Calculated properties

Calculations on VPS3 (Cmc21) (transition: Néel) with r²SCAN fit to orders yield a θCW (fit to energies of magnetic configurations) of -1169 K, a magnon bandwidth W from a fit to the energies of magnetic configurations of 173 meV and a magnon velocity vm by energy-mapping analysis of 69.3 km/s.
With r²SCAN, we obtain for Y2Co2Al (Immm, No. 71) a largest atomic magnetic moment of 1.49 μB, a volume magnetization μ0M of 0.28 T, an absolute spin polarisation at the Fermi level of 19 % and an energetic preference for ferromagnetism over the lowest-lying alternative ordering of 3 meV per magnetic atom.
Calculations on Gd2Mg8Bi7 (R-3m, No. 166) with PBE yield a cell volume per atom of 29.7 Å³ per atom.
Calculations on TlFe2S3 (Cmcm, No. 63) with r²SCAN yield a transport spin polarization for the optimal current direction of 0.0 %, a maximum altermagnetic spin splitting of 0.00 eV, an average AM spin splitting of 0.000 eV and an energy of the lowest non-altermagnetic order relative to the lowest altermagnetic order of -1.0 meV per magnetic atom.
With HSE06, we obtain for PbFCl-type EuBrF a bandgap calculated with the HSE06 hybrid functional of 3.28 eV.
Calculations on Ba2SiP4 (I-42d, No. 122) with DD-RSH-CAM with spin-orbit coupling yield a calculated E_gap of 1.58 eV.
Calculations on VFeB2 (Amm2, No. 38) with r²SCAN yield a cell volume per atom of 8.6 Å³ per atom.
With r²SCAN+rVV10, we obtain for BiSbPoS2 (P21/c) a magnetic moment per atom of 0.00 Bohr magnetons per atom.
With r²SCAN+U+rVV10, we obtain for Mn2VF6 (P4_2/mnm, No. 136) a cell volume per atom of 12.8 Å³ per atom.
With r²SCAN, we obtain for TlCaF5 (P4/mmm, No. 123) a volumetric mass density of 6.65 g/cm3, a ΔE vs. competing phases of 90 meV per atom and an atomization energy per atom of 4.10 eV/atom.
Calculations on La3Fe2O10 (C2/m, No. 12) with PBE yield a calculated E_gap of 0.00 eV.
With PBE, we obtain for DyAsO4 (I4_1/amd, No. 141) (remark: 4f levels left out) a calculated smallest valence-to-conduction band separation at the same k-point of 3.80 eV.